Simulation summary

Compound	Space group	System	Functional	Reflectance (589 nm) [%]	Real part of the complex refractive index at 589 nm	Optical extinction coefficient at a wavelength of 589 nm	Real part of the complex refractive index at 193 nm	Optical extinction coefficient at a wavelength of 193 nm
ordered Ta1.25Nb0.75MnIn	I4mm	at 7.5 gigapascals	DFT-PBEsol	59.98	4.371	3.853	1.377	2.837
W2MoS2Se2Te2	P3m1	(0001)-plane biaxial strain: +1.5%	r²SCAN+D3(BJ)	36.82	3.841	0.939	1.773	1.984
stannite Cu2HgSnSe4	I-42m	(001)-plane biaxial strain: +1.2%	DFT-r2SCAN	28.12	2.722	1.137	2.081	1.691
V4NiGaC2	P-6m2	-	mBEEF	55.48	3.903	3.321	1.837	2.531
NdRh6Ge4	P-6m2	at 12 gigapascals	DFT-PBEsol	53.03	3.475	3.094	1.942	1.993
Ag3ZrF7	R3m	-	BEEF-vdW	9.902	1.915	0.070	1.878	0.402
MnGaO3	P6_3/mmc	-	DFT-r2SCAN	19.08	2.530	0.211	1.662	0.861
Mg4CuGa	I422	at 4 gigapascals	DFT-r2SCAN	78.86	1.774	5.087	0.380	1.729